Calculated properties

At the PET-MAD-S 1.6+D3(BJ) (machine-learned potential) level, C3BrN (P2_1/m) shows a polycrystalline shear modulus in the Voigt-Reuss-Hill approximation of 5.61 GPa, an E_VRH of 14.64 GPa and a Poisson's ratio (Voigt–Reuss–Hill average) of 0.304.

According to MACE-MPA-0 (machine-learned potential), DyCoAl2 (Cmcm) has a polycrystalline shear modulus in the Voigt-Reuss-Hill approximation of 50.53 GPa, an E_VRH of 125.9 GPa, a Poisson's ratio (Voigt–Reuss–Hill average) of 0.245, a longitudinal sound velocity v_l (polycrystalline) of 4.793 km/s, a transverse elastic wave velocity in the polycrystal of 2.784 km/s and a Debye temperature from elastic wave velocities of 354.0 K.

At the PET-OMat-S (machine-learned potential) level, TaWNb2Si4As4 (I4mm) shows a polycrystalline shear modulus in the Voigt-Reuss-Hill approximation of 97.33 GPa, an E_VRH of 242.0 GPa, an elastic stiffness constant C11 of 329.1 GPa, an elastic stiffness constant C12 of 43.64 GPa, an elastic stiffness constant C13 of 96.14 GPa and an elastic stiffness constant C33 of 282.5 GPa.

At the MACE-MPA-0 (machine-learned potential) level, HfZrCuAuSn4 (Pmm2) shows a polycrystalline shear modulus in the Voigt-Reuss-Hill approximation of 35.80 GPa, an E_VRH of 96.42 GPa, a Poisson's ratio (Voigt–Reuss–Hill average) of 0.347, a longitudinal sound velocity v_l (polycrystalline) of 3.911 km/s, a transverse elastic wave velocity in the polycrystal of 1.895 km/s and a Debye temperature from elastic wave velocities of 230.1 K.

At the PBEsol+D3 level, Sr2GeO2S2 (C2/m) shows a polycrystalline shear modulus in the Voigt-Reuss-Hill approximation of 39.29 GPa, an E_VRH of 99.90 GPa, a Poisson's ratio (Voigt–Reuss–Hill average) of 0.271, a longitudinal sound velocity v_l (polycrystalline) of 5.254 km/s and a transverse elastic wave velocity in the polycrystal of 2.943 km/s.

At the PET-OMat-S (machine-learned potential) level, Cr2Co3Sn2 (R3m) shows a polycrystalline shear modulus in the Voigt-Reuss-Hill approximation of 54.26 GPa, an E_VRH of 141.8 GPa, an elastic stiffness constant C11 of 204.8 GPa, an elastic stiffness constant C12 of 103.3 GPa, an elastic stiffness constant C13 of 72.35 GPa and an elastic stiffness constant C33 of 197.3 GPa.

According to SevenNet-l3i5+D3(BJ) (machine-learned potential), TiSHI (R3m) has a polycrystalline shear modulus in the Voigt-Reuss-Hill approximation of 30.02 GPa, an E_VRH of 78.92 GPa, an elastic stiffness constant C11 of 205.2 GPa, an elastic stiffness constant C12 of 99.62 GPa, an elastic stiffness constant C13 of 20.72 GPa and an elastic stiffness constant C33 of 70.75 GPa.

At the MACE-MPA-0 (machine-learned potential) level, TaRu3 (I4/mmm) (using the TaAl3 cell parameters) shows a polycrystalline shear modulus in the Voigt-Reuss-Hill approximation of 76.74 GPa, an E_VRH of 205.8 GPa, an elastic stiffness constant C11 of 316.4 GPa, an elastic stiffness constant C12 of 261.4 GPa, an elastic stiffness constant C13 of 147.0 GPa and an elastic stiffness constant C33 of 258.6 GPa.

At the DFT (r2SCAN) level, ordered Si0.5Sn0.5 (P3m1) shows a polycrystalline shear modulus in the Voigt-Reuss-Hill approximation of 41.74 GPa, an E_VRH of 102.7 GPa, an elastic stiffness constant C11 of 124.8 GPa, an elastic stiffness constant C12 of 38.64 GPa and an elastic stiffness constant C13 of 26.35 GPa.

At the PBEsol+D3(BJ) level, Cu2HgSnSe4 (I-4) shows a polycrystalline shear modulus in the Voigt-Reuss-Hill approximation of 16.41 GPa, an E_VRH of 45.48 GPa, an elastic stiffness constant C11 of 77.54 GPa, an elastic stiffness constant C12 of 61.27 GPa, an elastic stiffness constant C13 of 60.21 GPa and an elastic stiffness constant C33 of 80.10 GPa.

At the MACE-MPA-0 (machine-learned potential) level, ZrPdGe2 (P4/nmm) shows a polycrystalline shear modulus in the Voigt-Reuss-Hill approximation of 72.67 GPa, an E_VRH of 182.3 GPa, an elastic stiffness constant C11 of 210.2 GPa, an elastic stiffness constant C12 of 115.4 GPa, an elastic stiffness constant C13 of 84.63 GPa and an elastic stiffness constant C33 of 150.6 GPa.

According to SevenNet-l3i5 (machine-learned potential), CsRb3Cd4O2S4 (P1) has a polycrystalline shear modulus in the Voigt-Reuss-Hill approximation of 11.71 GPa, an E_VRH of 30.11 GPa, a Poisson's ratio (Voigt–Reuss–Hill average) of 0.285, a longitudinal sound velocity v_l (polycrystalline) of 2.981 km/s, a transverse elastic wave velocity in the polycrystal of 1.635 km/s and a Debye temperature from elastic wave velocities of 180.8 K.